{"compound": "CoMn", "space_group": "Pm-3m, no. 221", "system": "-1.5% biaxial strain in the (111) plane", "method": "SCAN", "N(E) within ~0.2 eV of E_F [states/eV per atom]": 0.751, "mean Fermi speed [10⁵ m/s]": 3.535, "spin polarization near E_F [%]": 76.31, "maximum local spin moment [μB]": 3.017, "E(ε) − E(0) [meV per atom]": 6.116, "average of the two in-plane principal stresses (tension taken as positive) [GPa]": -6.330}
{"compound": "Heusler InCu2La", "system": "-1.5% uniaxial strain along [111]", "method": "PBEsol", "N(E) within ~0.2 eV of E_F [states/eV per atom]": 0.392, "mean Fermi speed [10⁵ m/s]": 5.274, "E(ε) − E(0) [meV per atom]": 1.040, "σ (uniaxial, tension positive) [GPa]": -1.124}
{"compound": "Al", "space_group": "Fm-3m", "method": "PBEsol", "N(E) within ~0.2 eV of E_F [states/eV per atom]": 0.391, "mean Fermi speed [10⁵ m/s]": 14.95, "VRH shear modulus G [GPa]": 34.63, "Young's modulus (Voigt–Reuss–Hill average) [GPa]": 91.22, "elastic stiffness constant C11 [GPa]": 122.0, "elastic stiffness constant C12 [GPa]": 63.51, "experiment": "shear modulus = 26 GPa (bulk), Young's modulus = 70 GPa (bulk), C11 = 108 GPa (fcc), C12 = 62 GPa (fcc)"}
{"compound": "PtCr2Se2Te4", "space_group": "P3m1, no. 156", "method": "optB88-vdW", "N(E) within ~0.2 eV of E_F [states/eV per atom]": 0.416, "spin polarization near E_F [%]": 37.84, "maximum local spin moment [μB]": 3.050}